When a free-standing (100) film of 7 cation layers cut from tetragonal (P42/nmc) Hf0.5Zr0.5O2 (indexed on a 3.6 × 3.6 × 5.2 Å cell, Hf and Zr in alternate planes, bare) is calculated with r²SCAN+rVV10 (remark: not checked against measurements; the film left that phase as it relaxed, and what it became depends on the search), the average surface M–O_3c bond length is 2.15 angstrom and the average Bader charge on surface O atoms bonded to 3 cations is -1.32 e.
When a free-standing (111) film of 3 cation layers cut from rhombohedral (R3) HfO2 (indexed on a 5.1 × 5.1 × 5.1 Å cell, bare, faces named by its polarization as cut) is calculated with r²SCAN+rVV10 (remark: not checked against measurements; the film left that phase as it relaxed, and what it became depends on the search), the mean bond distance from O to its 3 nearest-neighbor cations at the surface the polarization points away from is 2.21 angstrom, the mean Bader charge on O atoms coordinated to 3 cations on the negatively poled surface is -1.35 e, the mean bond distance from O to its 4 nearest-neighbor cations at the surface the polarization points away from is 2.18 angstrom and the mean Bader charge on O atoms coordinated to 4 cations on the negatively poled surface is -1.34 e.
We ran r²SCAN+rVV10 on a free-standing (110) film of 14 cation layers cut from zinc blende (F-43m) ZnO (indices in the a, b, c = 4.5, 4.5, 4.5 Å setting, adsorbate-free) (remark: not checked against measurements) and found that its average surface M–O_3c bond length is 1.89 angstrom and its average Bader charge on surface O atoms bonded to 3 cations is -1.21 e.
We ran r²SCAN+rVV10 on a t-ZrO2 (101) slab in vacuum (P42/nmc, 5 cation layers) (indexed with a = 3.6 Å, b = 3.6 Å, c = 5.2 Å, coverage of 3 NH3 per 45 Å² on each surface) (remark: not checked against measurements; it may have no barrier to the lower form; only metastable) and found that its average surface M–O_3c bond length is 2.12 angstrom, its average Bader charge on surface O atoms bonded to 3 cations is -1.33 e, its average surface M–O_4c bond length is 2.20 angstrom, its average Bader charge on surface O atoms bonded to 4 cations is -1.34 e, its mean metal–ligand bond length of surface OH species attached to 2 metal centres is 2.22 angstrom and its ⟨q_Bader⟩ of μ_2-OH at the surface is -0.74 e.